{"formula": "the gas-phase reaction AlMe(NMe2)2 → AlMe(NMe2) + NMe2", "xc": "a collision-limit estimate on PBE0-D3(BJ)", "remark": "not checked against measurements", "upper-bound log10 k(p→∞) at 200 °C, with k in s⁻¹": -20.1, "upper-bound log10 k(p→∞) at 300 °C, with k in s⁻¹": -13.2, "upper-bound log10 k(p→∞) at 400 °C, with k in s⁻¹": -8.3}
{"formula": "the gas-phase dissociative electron attachment e⁻ + HfCl3(OMe) → HfCl2(OMe)⁻ + Cl", "xc": "CCSD(T)//ωB97X-D3(BJ)", "remark": "not checked against measurements", "Eth (thermochemical, 0 K) [eV]": 4.20}
{"formula": "gaseous HfF2(NH3)⁺", "case": "doublet, cation of: amminedifluorohafnium", "xc": "ωB97X-D3(BJ)", "Hirshfeld atomic charge of Hf [e]": 1.02, "Hirshfeld charge q(F) per atom [e]": -0.22, "sum of Hirshfeld atomic charges over the NH3 ligand [e]": 0.43, "Hirshfeld spin population on the Hf atom": 0.95, "Hirshfeld spin population per F atom": 0.01, "NH3 Hirshfeld spin population": 0.03}
{"formula": "cubic RuAl", "sg": "Pm-3m, #221", "case": "tensile loading in the [111] direction, uniaxial stress state", "xc": "r2SCAN", "remark": "run without spin, though a magnetic state lies lower at the highest stress; past the first instability in r2SCAN", "lateral strain ε_lat parallel to [1-10] at 15% axial extension [%]": -3.6, "lateral strain ε_lat parallel to [1-10] at 17.5% axial extension [%]": -4.2, "lateral strain ε_lat parallel to [1-10] at 20% axial extension [%]": -4.9, "lateral strain ε_lat parallel to [1-10] at 22.5% axial extension [%]": -5.5, "lateral strain ε_lat parallel to [1-10] at 25% axial extension [%]": -6.0, "lateral strain ε_lat parallel to [1-10] at 27.5% axial extension [%]": -6.6}
{"formula": "amorphous 2:2:1 indium-gallium-zinc oxide", "case": "O atom (of a hydroxyl; neighbours Ga at 1.83 Å (which has 4 O), In at 2.18 Å (5 O); H at 0.986 Å; 0.99 Å from the defect) at interstitial H (charge +1; as a hydroxyl; nearest metals Ga at 2.3 Å, Ga at 2.5 Å, Zn at 2.6 Å, In at 2.7 Å and Zn at 3.2 Å)", "xc": "r2SCAN", "remark": "not checked against measurements; a learned potential made the glass; without the cell's charged background, about 0.2 eV higher per unit of positive charge; with the core hole its sign may differ", "initial-state O 1s binding energy relative to the average for oxygen in the defect-free film [eV]": 0.66, "initial-state O 1s core-level shift (CLS) from the same atom's binding energy in the pristine structure [eV]": 0.79}
{"formula": "the gas-phase reaction SiMe3(StBu) → SiMe3(SH) + Me2C=CH2", "xc": "r2SCAN-D4//PBE0-D3(BJ)", "remark": "not checked against measurements", "one-step activation enthalpy at 298 K [kJ/mol]": 197.2}
{"formula": "amorphous ternary oxide containing gallium and zinc in a mole ratio of 1 to 2", "case": "O atom (bonded to 1 Ga and 2 Zn; 3.89 Å from the defect) at an O vacancy holding one H (charge +1; as H on metal; the missing O was bonded to 2 Ga and 1 Zn; nearest metals Ga at 1.7 Å, Zn at 2.9 Å, Ga at 3.0 Å, Zn at 3.4 Å and Zn at 3.4 Å)", "xc": "r2SCAN", "remark": "not checked against measurements; a learned potential made the glass; without the cell's charged background, about 0.2 eV higher per unit of positive charge; with the core hole its sign may differ", "initial-state O 1s binding energy relative to the average for oxygen in the defect-free film [eV]": -0.07, "initial-state O 1s core-level shift (CLS) from the same atom's binding energy in the pristine structure [eV]": -0.07}
{"formula": "an N dangling bond (backed by three Ga) near the interface of SiO2 on GaN(1-100)", "case": "0.8 Å into the GaN from interface 1, total charge 0, reaction: N• + H2 → N-H + H", "xc": "RPBE", "remark": "one path at one site in one model; the products have a lower arrangement; not checked against measurements", "back-reaction barrier, Eb,rev [eV]": 0.37, "ΔE_rxn [eV]": -0.35}